First-principles data

1. BH2OC(CF3)(CHC(CF3)(O)) on the (111) surface of copper: rev-vdW-DF2 (remark: some starts fell apart, so it may be short-lived) maximum O-C bond length within the adsorbate 1.46 Å, d_max(C-C) within the adsorbate 1.54 Å, maximum C-F bond length within the adsorbate 1.36 Å